hybrid DFT (HSE06) run on Ba2TeS (R-3m) finished: volume per atom = 38.0 Å³ per atom
r2SCAN+rVV10 run on NaAgAl2O4 (Pc) finished: volume per atom = 12.4 Å³ per atom
DFT (r2SCAN) run on LiZn6Mo16TcO56 (P1) finished: volume per atom = 18.1 Å³ per atom
hybrid DFT (HSE06) run on La4W6O23F (P-1) finished: volume per atom = 15.5 Å³ per atom
r2SCAN+rVV10 run on SrMgSbCl (R-3m) finished: volume per atom = 29.3 Å³ per atom
r2SCAN+rVV10 run on CsLaTe2 (Cmcm) finished: volume per atom = 41.9 Å³ per atom
DFT (r2SCAN) run on Ca4N2Cl (R-3m) finished: volume per atom = 21.2 Å³ per atom
DFT (r2SCAN) run on FrMgSb (P63/mmc) finished: volume per atom = 42.5 Å³ per atom
DFT (r2SCAN) run on Ba2MgAl5Si2 (P-4m2) finished: volume per atom = 23.0 Å³ per atom
DFT (r2SCAN) run on Mg2InN (P63/mmc) finished: volume per atom = 17.0 Å³ per atom
r2SCAN+rVV10 run on ordered In0.5Ga0.5As (Pmc21) finished: volume per atom = 25.2 Å³ per atom
DFT (r2SCAN) run on Ba2ZnHfSnO3 (P4/nmm) finished: volume per atom = 19.2 Å³ per atom
hybrid DFT (HSE06) run on CrRhO3 (R3c) finished: volume per atom = 10.0 Å³ per atom
DFT (r2SCAN) run on Zr3AlO (Pm-3m) finished: volume per atom = 17.5 Å³ per atom
r2SCAN+rVV10 run on Be4PoTe3 (P-43m) finished: volume per atom = 23.0 Å³ per atom
DFT (r2SCAN) run on MgCoPt2 (I4/mmm) finished: volume per atom = 14.4 Å³ per atom
DFT (r2SCAN) run on Zr3NbMoMnGe3 (Pmn21) finished: volume per atom = 17.9 Å³ per atom
r2SCAN+U run on MnAs2O6 (P-31m) finished: volume per atom = 10.5 Å³ per atom
DFT (r2SCAN) run on NbMo4B5 (I41/a) finished: volume per atom = 10.5 Å³ per atom
DFT (r2SCAN) run on Mo4GaC3 (P63/mmc) finished: volume per atom = 12.1 Å³ per atom
r2SCAN+rVV10 run on Y2Zr2O6ClF (R3m) finished: volume per atom = 13.4 Å³ per atom
r2SCAN+rVV10 run on CsGaC9Te2 (C2/m) finished: volume per atom = 18.6 Å³ per atom
DFT (r2SCAN) run on Sr5Pb3F (I4/mcm) finished: volume per atom = 33.8 Å³ per atom
DFT (PBEsol) run on YPd6Sn (Fm-3m) finished: volume per atom = 16.1 Å³ per atom